Relaxed structures from a DFT study of an N vacancy near the interface of Si3N4 on the polar faces of Al0.25Ga0.75N

They can include metastable forms and reference structures, such as a clean host or a free molecule. Learned potentials proposed many of the starting structures, and made any amorphous part.

A reaction's end (Al20Ga55H23N145Si50, charge +1), relaxed in HSE06:
293
Lattice="11.4786 0 0 -0.4415 11.4701 0 -0.3003 -0.2072 23.7841" pbc="T T T"
H 7.351 10.333 0.013
N 10.205 1.19 0.422
N 0.082 6.618 0.526
N 0.768 3.464 0.737
N 9.206 4.43 0.67
N 7.033 1.994 0.793
N 6.167 5.069 0.78
N 2.162 8.906 0.831
N 10.607 9.696 0.81
N 4.337 11.077 0.788
N 1.693 0.448 0.865
N 3.973 2.732 0.91
N 3.145 5.809 0.918
N 8.355 7.402 0.919
N 5.278 8.052 0.917
N 7.499 10.431 1.004
Ga 8.775 2.51 1.248
Al 0.425 1.654 1.328
Ga 10.188 7.874 1.335
Al 9.277 10.964 1.316
Ga 6.573 0.289 1.429
Ga 3.413 0.91 1.439
Ga 2.633 4.091 1.401
Ga 10.991 4.875 1.388
Ga 1.836 7.054 1.363
Al 0.888 10.216 1.389
Ga 5.797 3.237 1.465
Ga 7.894 5.614 1.471
Al 4.803 6.279 1.453
Ga 7.019 8.643 1.547
Ga 3.936 9.331 1.507
N 0.389 1.749 3.238
N 8.83 2.522 3.246
N 9.259 10.941 3.226
N 11.006 4.841 3.287
N 10.144 7.848 3.287
N 0.9 10.097 3.298
N 6.559 0.216 3.371
N 3.52 0.961 3.379
N 5.719 3.338 3.395
N 2.601 4.056 3.359
N 7.87 5.562 3.381
N 4.856 6.332 3.369
N 1.769 7.117 3.351
N 3.929 9.327 3.424
N 6.98 8.619 3.452
Ga 1.72 0.453 3.925
Ga 10.132 1.244 3.937
Ga 0.842 3.514 3.95
Al 3.07 5.828 3.912
Ga 10.588 9.658 3.923
Ga 7.04 2.014 3.951
Ga 3.936 2.767 3.976
Ga 9.241 4.29 3.954
Al 6.128 5.076 3.994
Ga 0.005 6.609 3.984
Ga 8.37 7.359 3.987
Al 5.245 8.083 4.018
Al 2.168 8.862 3.987
Ga 7.483 10.44 3.973
Ga 4.375 11.151 4.037
N 3.021 5.842 5.836
N 1.718 0.465 5.887
N 10.123 1.23 5.885
N 7.016 1.96 5.91
N 3.919 2.757 5.917
N 0.8 3.543 5.901
N 9.28 4.302 5.897
N 6.134 5.053 5.87
N -0.006 6.558 5.929
N 8.363 7.368 5.916
N 5.215 8.132 5.892
N 2.184 8.855 5.887
N 10.563 9.656 5.871
N 7.447 10.459 5.92
N 4.392 11.134 5.982
Al 6.571 0.214 6.536
Ga 8.79 2.5 6.517
Ga 5.691 3.264 6.532
Ga 2.592 4.053 6.518
Al 11.01 4.802 6.518
Ga 7.902 5.564 6.502
Ga 4.793 6.325 6.518
Al 1.745 7.095 6.485
Ga 10.141 7.878 6.531
Ga 6.998 8.648 6.508
Al 3.915 9.368 6.519
Ga 0.855 10.149 6.548
Ga 9.236 10.918 6.541
Ga 3.478 0.971 6.561
Ga 0.408 1.74 6.556
N 6.551 0.215 8.436
N 11.009 4.789 8.412
N 7.845 5.554 8.433
N 1.741 7.095 8.374
N 6.959 8.626 8.448
N 3.935 9.33 8.409
N 3.438 1.003 8.52
N 0.432 1.701 8.523
N 8.774 2.501 8.455
N 5.646 3.284 8.487
N 2.625 4.007 8.476
N 4.839 6.315 8.473
N 10.122 7.912 8.47
N 0.861 10.193 8.517
N 9.227 10.914 8.491
Ga 9.215 4.31 9.027
Al 6.12 5.033 9.047
Ga -0.024 6.603 9.022
Ga 8.328 7.361 9.014
Al 5.234 8.09 9.027
Ga 10.103 1.234 9.108
Ga 6.994 1.998 9.09
Al 3.912 2.759 9.1
Ga 0.858 3.516 9.128
Ga 3.033 5.814 9.087
Ga 2.167 8.857 9.105
Ga 7.44 10.408 9.084
Ga 4.323 11.133 9.061
Al 1.733 0.455 9.164
Ga 10.574 9.694 9.187
N 9.201 4.31 10.949
N 6.133 4.998 10.94
N -0.016 6.64 10.945
N 8.346 7.381 10.922
N 5.213 8.081 10.915
N 3.909 2.765 11.001
N 2.966 5.839 11.034
N 7.434 10.407 11.047
N 4.269 11.044 11.001
N 1.697 0.453 11.09
N 10.075 1.292 11.052
N 7.041 1.976 11.062
N 0.824 3.494 11.124
N 2.179 8.805 11.073
N 10.562 9.754 11.206
Ga 10.972 4.863 11.52
Ga 6.468 0.163 11.592
Al 0.359 1.706 11.643
Al 8.789 2.575 11.572
Ga 5.675 3.229 11.627
Ga 7.865 5.618 11.572
Ga 4.785 6.265 11.552
Ga 10.099 7.899 11.598
Ga 6.982 8.592 11.562
Al 3.927 9.261 11.597
Ga 3.487 0.967 11.698
Al 1.67 7.07 11.67
Ga 9.133 11.024 11.747
Ga 2.606 4.055 11.776
Ga 0.945 10.117 11.857
H 0.244 1.498 13.223
H 3.745 1.135 13.291
N 6.076 0.003 13.423
N 8.928 2.94 13.38
N 10.786 5.196 13.446
N 8.066 5.764 13.488
N 4.997 6.09 13.453
N 1.377 7.157 13.542
N 9.974 7.811 13.492
N 6.959 8.27 13.451
N 4.04 8.679 13.552
N 5.557 3.133 13.736
N 2.94 4.264 13.659
N 8.996 0 13.807
N 1.566 9.837 13.816
H -0.028 4.532 13.868
Si 9.14 4.561 13.918
H 4.252 9.612 13.938
H 6.526 3.381 13.961
Si 8.377 7.404 13.997
Si 5.467 7.603 14.033
Si -0.23 6.837 14.101
Si 4.537 4.643 14.215
H 0.436 2.642 14.284
Si 2.366 8.346 14.308
Si 5.573 1.339 14.437
H 9.295 10.978 14.354
Si 6.933 11.186 14.491
Si 8.811 1.72 14.558
N 0.539 3.377 14.994
N 7.232 1.382 15.148
Si 2.156 3.893 15.117
Si 0.89 10.605 15.11
N 1.51 0.806 15.406
N 10.66 10.646 15.518
N 9.192 4.315 15.588
N 3.34 2.735 15.725
N 5.653 7.644 15.748
N 8.437 7.849 15.707
N 4.628 0.463 15.772
N 10.076 1.833 15.755
N 6.56 10.173 15.793
N -0.403 6.786 15.856
Si 10.602 3.452 16.003
N 4.675 4.829 15.955
N 2.777 8.049 16.007
Si -0.124 0.804 16.115
Si 3.006 1.176 16.169
H 9.036 5.11 16.19
N 1.924 5.245 16.243
Si 7 8.575 16.278
Si 9.787 7.579 16.725
Si 4.34 7.925 16.742
Si 4.504 3.342 16.846
N 1.264 10.031 16.758
Si 5.23 10.858 16.768
H 6.36 2.034 16.925
Si 0.473 5.748 16.988
Si 3.407 5.387 17.053
Si -0.388 10.194 17.135
Si 2.484 9.16 17.449
N 4.213 9.568 17.39
N 11.056 4.203 17.451
N 5.646 2.35 17.588
H 6.785 6.068 17.672
N 2.582 1.339 17.837
N 10.283 8.906 17.771
N -0.187 0.31 17.85
N 9.388 6.432 17.924
N 6.786 0.108 18.035
N 4.006 6.7 17.952
N 7.022 8.74 17.998
N 3.459 4 18.073
H 1.96 0.624 18.181
H 8.681 2.183 18.386
N 0.589 6.737 18.433
Si 7.908 6.017 18.621
Si 7.294 10.329 18.709
Si 2.687 2.717 18.836
N 9.564 2.21 18.887
Si 10.015 3.892 18.855
Si 5.874 1.277 19.015
Si 10.223 0.662 19.182
N 8.336 4.451 19.158
Si 10.55 6.501 19.207
N 2.074 8.856 19.201
N 8.903 10.633 19.301
Si 10.071 9.283 19.458
Si 6.447 8.108 19.566
Si 4.245 6.265 19.662
N 4.91 -0.039 19.834
Si 1.584 7.26 19.777
N 1.295 3.002 19.91
N 10.905 4.954 19.906
N 5.415 4.921 19.997
N 3.797 2.335 20.057
N 2.525 5.834 20.128
N 7.481 6.869 20.086
N 4.843 7.909 20.13
N 6.412 2.497 20.204
N 9.891 7.763 20.157
N 6.571 9.742 20.157
Si 7.111 4.074 20.264
N -0.069 9.892 20.423
N 2.064 0.362 20.494
Si 1.092 4.664 20.453
Si 1.672 10.067 20.455
Si 4.935 3.389 20.617
Si 4.729 9.739 20.648
Si 3.73 0.771 20.724
Si 0.89 1.551 20.757
N 10.802 0.908 20.903
H -0.464 10.666 20.959
Si 8.68 7.376 21.301
H 0.112 8.167 21.348
N 0.692 7.329 21.398
N 3.094 9.918 21.536
Si 7.202 10.059 21.753
N 8.271 0.254 22.012
N 7.376 4.393 21.991
N 0.732 4.741 22.164
N 9.56 6.045 22.212
N 8.181 8.741 22.151
H 7.461 0.793 22.333
H 0.864 2.057 22.313
N 9.948 3.02 22.328
N 4.748 3.669 22.296
N 5.491 10.098 22.255
N 4.114 0.949 22.383
Si 9.686 1.223 22.351
H 5.531 6.216 22.414
H 2.427 2.858 22.488
Si -0.159 6.218 22.501
Si 8.926 4.451 22.684
Si 0.101 3.342 22.849
Si 5.875 4.835 22.81
Si 4.052 10.816 22.83
Si 3.752 2.492 22.988
H 1.947 8.686 23.597
H 10.251 9.469 23.573
H 7.993 7.352 23.694
H 5.005 7.904 23.682
